Computed values

PBEsol run on TaNi6Ge3Si3 [P-6m2] (remark: doubtful: the average over energy may be far from the value at the Fermi level itself, and can even change the other way) finished: density of states within about 0.4 eV of the Fermi level = 0.530 states/eV per atom